Task: estimate the rev-vdW-DF2 result for an ordered monolayer of the carboxylic acid C3H6O2 (R-COOH → RCOO* + H*, R = ethyl, H* on a surface anion) on clean (10-10) facet of AlN (remark: not checked against measurements; a small difference, which magnifies errors).
Answer: reaction energy per added molecule (on going from 2.59 to 3.24 per nm², negative if favourable) -4.6 eV and reaction energy per added molecule (on going from 3.24 to 4.32 per nm², negative if favourable) -2.5 eV

Q: What does PBEsol on r2SCAN+rVV10 geometries give for a shorted ferroelectric capacitor of (001)-oriented HfO2 (space group Pca2_1) with LaO-terminated LaNiO3(001) electrodes (film of 8 cation planes, cubic perovskite LaNiO3 strained to match the film, sharp interfaces with a single domain, polarization referenced to cubic fluorite) (remark: the same calculation in HSE06 missed its lab check; the electrode is strained by up to 6.6%; an electrode reconstructed)?
A: The electron barrier (interface that the polarization points away from) is 3.02 eV, the electron barrier (interface that the polarization points toward) is 2.71 eV, the hole barrier (interface that the polarization points away from) is 1.32 eV and the hole barrier (interface that the polarization points toward) is 1.63 eV.

Task: estimate the hybrid DFT (HSE06) result for an As vacancy near the interface of HfO2 on GaAs(110) (3.1 Å into the GaAs from interface 1, the upper (110) face of GaAs against HfO2, at a site bonded to 4 Ga) (remark: one site in one model; the defect moves or rebonds away from this site; not converged with the cell's size; this method missed its lab check).
Answer: effective correlation energy U (charge -2) -0.49 eV

Q: What does optB88-vdW//rev-vdW-DF2 give for Al(C2H5)Cl2(a) → Al(C2H5)Cl(a) + Cl(a) on the Al-terminated (10-11) face of Ni2Al3 (remark: this method puts whole depositions too far uphill)?
A: The reaction energy (each species adsorbed separately) is 0.22 eV.

Task: estimate the r2SCAN ΔSCF on r2SCAN+rVV10 geometries result for a Cl atom (bonded to Ta, and to Ta of the surface; one of 4 alike) of intact adsorbed TaCl5 on clean (100) facet of the cubic polymorph of TaN (distorted structure) (θ = 0.65 nm⁻²) (remark: its lab check passed, but had no case like this; the thin slab distorts; the surface is metastable, as it has a lower form; the slab is probably too thin, so it may be 0.4 eV off).
Answer: core-level Cl 2p3/2 binding energy (from the Fermi level, calibrated to one measured line) 199.42 eV

Task: estimate the r2SCAN + Landauer transport result for P at the Σ9 (114)[1-10] symmetric tilt boundary in body-centred cubic W (at interstitial sites, 2.35 atoms nm⁻² of solute) (remark: this method missed its lab check on pure metals' clean boundaries; the functionals differ widely on the added resistance; may not be converged).
Answer: specific resistance added to the clean boundary's 0.34 fΩ m², specific resistance 1.66 fΩ m², mean electron reflection probability 59.1 % and Landauer conductance per area 0.3558 ×10¹⁵ S/m²

Q: What does DFT (r2SCAN) give for an O atom (bonded to 1 In and 2 Ga; 3.83 Å from the defect) (the higher in shift of 2 such) at an O vacancy holding one H (charge +1; as H on metal; the missing O was bonded to 1 In, 1 Ga and 1 Zn; nearest metals Ga at 1.8 Å, In at 2.1 Å, Zn at 2.3 Å, Ga at 3.1 Å and In at 3.7 Å) in non-crystalline In–Ga–Zn oxide with [In]:[Ga]:[Zn] = 3:2:1 (remark: not checked against measurements; a learned potential made the glass; without the cell's charged background, about 0.2 eV higher per unit of positive charge; with the core hole its sign may differ)?
A: The initial-state O 1s binding-energy shift (relative to its element's mean in the defect-free film) is 0.18 eV and the initial-state O 1s binding-energy shift (relative to the same atom without the defect) is -0.01 eV.

Q: What does DFT (r2SCAN) give for a Ga atom (with a share of the trapped electrons; neighbours O at 1.85, 1.85 and 2.00 Å; nearest metal Ga at 2.43 Å; 1.7 Å from the defect) at an O vacancy (charge 0; the missing O was bonded to 1 In and 2 Ga; nearest metals Ga at 1.1 Å, Ga at 1.7 Å, In at 2.6 Å, In at 3.0 Å and Zn at 3.3 Å) in non-crystalline In–Ga–Zn oxide with [In]:[Ga]:[Zn] = 2:1:1 (remark: a learned potential made the glass)?
A: The gain of s electrons in the atom's sphere (relative to the same atom without the defect) is 0.08.